First-principles data

Task: estimate the r2SCAN+rVV10 result for BaMgSbF in P4/nmm.
Answer: EFG Vzz (F) -0.61 ×10²¹ V/m² and F quadrupolar asymmetry parameter ηQ 0.00